Crystal	Case	Method	Remark	Result
bare Pt(111)	full inhibitor layer of 3-hexyne (bound by hexyne → C6H9* + ½ H2), 1.67 nm² cell, 3.0 molecules per nm²	r2SCAN+rVV10	this method missed its lab check on layers' densities and losses	average reaction energy per molecule -2.34 eV; reaction energy for returning the most weakly bound molecule to the layer -1.35 eV
Cu (111), bare	full inhibitor layer of benzoic acid (bound by PhCOOH → C7H5O2* + ½ H2), 1.48 nm² supercell, coverage of 5.4 molecules/nm²	optB88-vdW//r2SCAN+rVV10	r2SCAN+rVV10 missed its lab check on layers' densities and losses	average reaction energy per molecule -1.03 eV; reaction energy for returning the most weakly bound molecule to the layer -0.56 eV
amorphous SiO₂ surface with an OH density of 4.1 nm⁻²	full inhibitor layer of isopropanol (bound by iPrOH → C3H7O* + H*, opening a bond of the surface), 1.45 nm² supercell, coverage of 1.4 molecules/nm²	HSE06-D3(BJ)//r2SCAN+rVV10	r2SCAN+rVV10 missed its lab check on layers' densities and losses; one more molecule would fit; one patch of a glass that a learned potential made; sensitive to the site; the slab has a lower form; this layer may not form	average reaction energy per molecule -1.29 eV
bare Mo(110)	full inhibitor layer of butylphosphonic acid (bound by BuPO3H2 → PC4H10O3* + ½ H2), 1.54 nm² cell, 5.9 molecules per nm²	RPBE//r2SCAN+rVV10	r2SCAN+rVV10 missed its lab check on layers' densities and losses	average reaction energy per molecule -0.29 eV; reaction energy for returning the most weakly bound molecule to the layer 2.76 eV
clean TiN(100) surface	full inhibitor layer of HCOOH (bound by HCOOH → CHO2* + ½ H2), 1.78 nm² supercell, coverage of 5.6 molecules/nm²	optB88-vdW//r2SCAN+rVV10	r2SCAN+rVV10 missed its lab check on layers' densities and losses; its electronic state is in doubt	average reaction energy per molecule -2.37 eV; reaction energy for returning the most weakly bound molecule to the layer -2.28 eV
amorphous HfO₂ surface with an OH density of 6.7 nm⁻²	full inhibitor layer of methanesulfonic acid (bound by MeSO3H + OH* → CH3SO3* + H2O), 1.19 nm² supercell, coverage of 4.2 molecules/nm²	ωB97M-V//r2SCAN+rVV10	r2SCAN+rVV10 missed its lab check on layers' densities and losses; one patch of a glass that a learned potential made	average reaction energy per molecule -1.12 eV; reaction energy for returning the most weakly bound molecule to the layer -0.64 eV
Ru (0001), bare	full inhibitor layer of ethanol (bound by EtOH → C2H5O* + ½ H2), 1.57 nm² supercell, coverage of 5.7 molecules/nm²	optB88-vdW//r2SCAN+rVV10	r2SCAN+rVV10 missed its lab check on layers' densities and losses	average reaction energy per molecule -0.84 eV; reaction energy for returning the most weakly bound molecule to the layer -0.64 eV
amorphous Si3N4 with 4.3 NH2 and 4.3 NH per nm²	full inhibitor layer of pyrrole (bound by pyrrole → C4H4N* + H*, opening a bond of the surface), 1.16 nm² cell, 1.7 molecules per nm²	r2SCAN+rVV10	this method missed its lab check on layers' densities and losses; one more molecule would fit; one patch of a glass that a learned potential made; sensitive to the site; the slab has a lower form; this layer may not form	average reaction energy per molecule -1.58 eV; reaction energy for returning the most weakly bound molecule to the layer -1.13 eV
amorphous Al₂O₃ surface with an OH density of 7.2 nm⁻²	full inhibitor layer of chlorotrimethylsilane (bound by SiMe3Cl + H* → SiC3H9* + HCl), 1.11 nm² supercell, coverage of 2.7 molecules/nm²	optB88-vdW//r2SCAN+rVV10	r2SCAN+rVV10 missed its lab check on layers' densities and losses; one patch of a glass that a learned potential made; the slab has a lower form	average reaction energy per molecule -0.49 eV; reaction energy for returning the most weakly bound molecule to the layer -0.46 eV
(0001) facet of hexagonal La₂O₃ bearing 10.0 hydroxyl (OH) groups per square nanometer	full inhibitor layer of (dimethylamino)trimethylsilane (bound by SiMe3(NMe2) + H* → SiC3H9* + C2H7N), 1.20 nm² supercell, coverage of 2.5 molecules/nm²	ωB97M-V//r2SCAN+rVV10	r2SCAN+rVV10 missed its lab check on layers' densities and losses; the slab has a lower form; this layer may not form	average reaction energy per molecule -1.21 eV; reaction energy for returning the most weakly bound molecule to the layer -1.28 eV
W (110), bare	full inhibitor layer of octylphosphonic acid (bound by OctPO3H2 → PC8H18O3* + ½ H2), 1.48 nm² supercell, coverage of 5.4 molecules/nm²	RPBE//r2SCAN+rVV10	r2SCAN+rVV10 missed its lab check on layers' densities and losses; its electronic state is in doubt	average reaction energy per molecule -0.36 eV; reaction energy for returning the most weakly bound molecule to the layer 1.19 eV
clean C54-TiSi₂(001)	full inhibitor layer of pyridine (bound by pyridine → C5H4N* + H*), 1.57 nm² supercell, coverage of 3.8 molecules/nm²	r2SCAN+rVV10	this method missed its lab check on layers' densities and losses; the slab has a lower form	average reaction energy per molecule -1.42 eV; reaction energy for returning the most weakly bound molecule to the layer -0.76 eV